First-principles data

zinc-blende gallium monoarsenide, Mg_{Ga}-Hᵢ associate, charge 0, atom: Mg with 1 H at 1.93 Å and 3 As at 2.48 to 2.51 Å, part of the defect
functional: r2SCAN ΔSCF
remark: such values missed their lab check, which had only other elements; one k-point can split like atoms by about 0.3 eV; the frozen core may make Mg's shifts 10 to 20% too large
ΔE_B(Mg 2p) relative to Mg_Ga (q = -1): 0.79 eV
initial-state Mg 2p binding-energy shift with respect to the Mg_Ga defect with charge -1: 0.74 eV
final-state screening term in ΔE_B(Mg 2p) relative to Mg_Ga(q = -1): 0.05 eV